Crystal & Case & Functional & Remark & Segregation energy from its most stable form, off the lattice sites beside an empty Si site, in bulk TiSi2 (negative if bound) [eV] \\
\hline
C occupying an interfacial Si site in the coherent C54 TiSi2(001)/O-terminated α-quartz SiO2(0001) heterostructure & substituting at Si site lying 1.2 Å from the interface plane, 1 solute per 0.59 nm² of interface area, 1:1 surface unit-cell matching, 0.1° relative rotation, SiO2 strains -2.9% and -3.4%, a ≤ b ≤ c axis order & r²SCAN & not checked against measurements; an idealized interface, with no sites tried inside the SiO2; the solute relaxes over 1 Å off that site & -2.96 \\